First-principles data

formula, system, theory, remark, Fermi contact term for ⁶⁹Ga [MHz], "b(⁶⁹Ga) (axial hf term, A∥ = a + 2b) [MHz]"
gallium(III) nitride, "Ir incorporated on the Ga sublattice (Ir_Ga), charge +1, spin 1/2, about Cs symmetry, nucleus: Ga with 4 N at 1.94 to 1.99 Å, 3.25 Å from the atom with the most spin, mean of 2 alike", HSE06, the isotropic part lacks core polarization, 43.4, 2.91